Computed values

Calculations on a (001)-oriented VSi2O6 surface [C2/c] (10.0 Å slab) with r²SCAN+rVV10 yield a work function of 7.03 eV.

With GGA-PBEsol, we obtain for Ca3Au6Si2Ge4 [Fmm2] a density of states within about 0.4 eV of the Fermi level of 0.302 states/eV per atom and an energy of mixing from CaAu2Ge2 and CaAu2Si2 in the I4/mmm structure of -0.418 meV/atom.

With HSE, we obtain for a neutral As vacancy (next to 3 Ga and 1 In) in In2Ga3As3Sb2 [Cm] (30-atom cell) a calculated gap between filled and empty levels of 0.000 eV.

With r²SCAN+SOC, we obtain for Au7In6Sb2 [P-3m1] a density of states within about 0.4 eV of the Fermi level of 0.372 states/eV per atom.

Calculations on C-site Cl in YRu2Zn2C [P4/mmm] (1-in-4 replacement) with MACE-MPA-0 (machine-learned potential) (remark: doubtful) yield a substitution energy of 0.26 eV.

With HSE, we obtain for In substituting for Tl in TlHgGaF6 [P312] (25% In) a calculated widest gap near the Fermi level of 3.265 eV and a calculated gap between filled and empty levels of 3.265 eV.

Calculations on CaAg2GeSi [I4mm] with GGA-PBEsol yield a calculated band gap of 0.00 eV.

Calculations on a neutral La-site vacancy (15-fold site) in La3Pt3Ge [P-1] (28 atoms per supercell, pure elements as reference) with GGA-PBEsol yield a defect formation energy of 3.61 eV.

With GGA-PBEsol, we obtain for a sheet of AsO2 an ionization energy of 8.61 eV.

Calculations on a (11-20)-oriented Mg4IrPdIn2 surface [P-6m2] (9.2 Å slab) with MACE-MPA-0 (machine-learned potential) yield a surface energy of 0.82 J/m2.

With r²SCAN+rVV10, we obtain for CrNi5Zn4 [P4/mmm] (remark: doubtful: it includes the strain energy of another functional's geometry) an energy of formation of -0.14 eV/atom.

Calculations on Zn-site Hg in Sr5Mg4Zn [P4/mmm] (1-in-4 replacement) with r²SCAN yield a substitution energy of -0.88 eV.

Calculations on a neutral P-site vacancy (site 6 of 6) in In7AlP6As2 [R3m] (48 atoms per supercell, pure elements as reference) with r²SCAN (remark: doubtful) yield a defect formation energy of 2.77 eV.

Calculations on a (110)-oriented SrReF6 surface [Fm-3m] (9.2 Å slab) with HSE yield a net moment of 0.38 μB/atom.

With WC, we obtain for Y6AsPSb4 [Cmmm] (remark: doubtful: it includes the strain energy of another functional's geometry) an energy of mixing from Y3PSb2 and Y3AsSb2 in the I4/mmm structure of 0.801 meV/atom.

Calculations on BaFeO3 [Pm-3m] with BEEF-vdW yield a density of states within about 0.4 eV of the Fermi level of 0.262 states/eV per atom, a spin polarisation near the Fermi level of -26.96 % and a largest spin moment on one atom of 2.836 μB.

With GGA-PBEsol, we obtain for the (100) surface of Rh4Ni3Ge [I4/mmm] (3.8 Å film) a net moment of 0.61 μB/atom.

Calculations on a neutral Pt vacancy (next to 5 Se and 1 Te) in Pt3SSe3Te2 [Cm] (27-atom cell, from the pure elements) with rev-vdW-DF2 (remark: doubtful: it includes the strain energy of another functional's geometry) yield a defect formation energy of 1.91 eV.

Calculations on a (11-20)-oriented Ba2AuP surface [R-3m] (13.9 Å slab) with HSEsol+SOC yield a calculated band gap of 0.90 eV.

Calculations on a (110)-oriented Ni3Cu surface [P4/mmm] (3.5 Å slab) with r²SCAN+SOC yield a density of states within about 0.2 eV of the Fermi level of 1.188 states/eV per atom, a largest spin moment on one atom of 0.809 μB and a largest orbital moment on one atom, in size of 0.070 μB.

With r²SCAN+SOC, we obtain for a (010)-oriented SrCaPdGa surface [Amm2] (10.9 Å slab) (remark: doubtful: it includes the strain energy of another functional's geometry) a surface energy of 0.76 J/m2.

With LDA, we obtain for MnNi4Ge6 [I-42m] (remark: doubtful: it includes the strain energy of another functional's geometry) an energy of formation of -0.09 eV/atom.

With HSE, we obtain for Ag substituting for Rh (site 1 of 2) in La8Rh5Co [I-4] (1 in 10) a density of states within about 0.4 eV of the Fermi level of 0.470 states/eV per atom.

Calculations on the (10-10) surface of Hf2NiAsP [P63/mmc] (9.8 Å film) with LDA (remark: doubtful: it includes the strain energy of another functional's geometry) yield a surface energy of 2.24 J/m2.